DFT results

Formula, Space group, Theory, Volume [Å3/atom]
BaPtO3, P63mc, DFT-r2SCAN, 15.7